Calculations on B on Si's site next to N on O's site in alpha-quartz SiO2 (P3221) (charge 0, spin 1, about C1 symmetry, nucleus: B with 3 O at 1.42 to 1.43 Å and 1 N at 1.63 Å, part of the defect, 1.63 Å from the atom with the most spin) with DFT-HSE06 (remark: the ground state is unsure; HSE06, which gave the structure, may spread the hole too far) yield an e²qQ/h for ¹¹B of 1.40 MHz, an EFG asymmetry (Vxx − Vyy)/Vzz of 0.07, a ∫(ρ↑ − ρ↓) dV over the atom's Voronoi cell of -0.016 electrons, a s-projected spin magnetization within the atom's PAW sphere of -0.006 electrons and a p-orbital spin population in the atom's PAW sphere of -0.020 electrons.

Calculations on a vacancy on the nitrogen sublattice in c-BN (charge 0, spin 1/2, about D2d symmetry, nucleus: B with 3 N at 1.53 to 1.60 Å, with the most spin, mean of 4 alike) with DD-PBE0 on HSE06 geometries (remark: the sign means little, as η is near 1) yield an e²qQ/h for ¹¹B of 0.79 MHz.